First-principles data

PBE0-D3(BJ)/SMD//B3LYP-D4 gives the Ge(SiH$_{3}$)(OH)$_{2}$-SiH$_{3}$ + ClO⁻ reaction in aqueous solution (Ge–Si bond oxidation, SiGe cluster model) (3 further explicit waters, etchant at 1 mol/L, multistep oxidation) (remark: this method missed its lab check; ωB97M-V's barriers for Ge and SiGe are far above those from measured etch rates) a Gibbs free energy of activation ΔG‡ at 25 °C for the greatest climb from the reactants or any previously reached minimum of 37.3 kJ/mol and a log10 of the Eyring rate constant per bond (s⁻¹) at 25 °C and 1 M etchant of 6.3.